hydroxylated α-cristobalite SiO2(101) (4.9 OH/nm², single silanols), etch step (*O)3SiCl + H2O(g) → (*O)2SiCl(OH) + *OH (H2O breaking the Si-O back bond), 1.63 nm² cell
functional: transition-state theory on HSE06-D3(BJ)//r2SCAN+rVV10 with a ωB97M-V cluster correction
remark: r2SCAN+rVV10 missed its lab check on barriers; a higher saddle may lie on the way
log10 of the forward rate constant (s⁻¹) at 25 °C, starting from the adsorbed reactant: -18.3
log10 of the forward rate constant (s⁻¹) at 250 °C, starting from the adsorbed reactant: -5.1
log10 of the forward rate constant (s⁻¹) at 600 °C, starting from the adsorbed reactant: 1.9